Calculated properties

r2SCAN + Landauer transport run on Mn-decorated Σ13 [1̄11](431) symmetrical tilt boundary in fcc copper, dopant on Cu site, 3.07 dopant atoms/nm² (remark: this method missed its lab check on pure metals' clean boundaries; the functionals differ widely on the added resistance; what a magnetic solute adds depends strongly on the functional; may not be converged) finished: RA of the spin-up channel alone = 0.297 fΩ m², spin-down resistance-area product = 0.443 fΩ m²
r2SCAN + Landauer transport run on hcp Ru(0001)–O–Ru(0001) junction with 45.6 O atoms per nm², written bottom/top, parallel close-packed rows (remark: this method missed its lab check on sharp joins of pure metals; an idealized interface; a lower structure may exist) finished: RA of the spin-up channel alone = 13.5 fΩ m², spin-down resistance-area product = 9.53 fΩ m²
r2SCAN + Landauer transport run on symmetric Σ5 [001] tilt grain boundary on the (310) plane of CsCl-type NiAl containing Co in place of Ni, 3.86 solute atoms/nm² (remark: this method missed its lab check on pure metals' clean boundaries; the solute hardly binds there; the solute's site lies off the boundary plane; what a magnetic solute adds depends strongly on the functional; the functionals differ on the solute's moment; may not be converged) finished: RA of the spin-up channel alone = 1.16 fΩ m², spin-down resistance-area product = 2.21 fΩ m²